Simulation summary

According to r2SCAN+rVV10, CrCoGe (space group P63/mmc) has an electronic density of states near the Fermi level (within about 0.4 eV) of 0.562 states/eV per atom, a near-EF spin polarization of 22.93 % and a maximum atom-resolved spin moment of 2.842 μ_B. At the PBEsol level, Cr at the Fe position (Cr_Fe) in FeRh2Se4 (iron rhodium selenide) (space group P-1) (1 in 4) shows a ΔE_sub of -0.25 eV.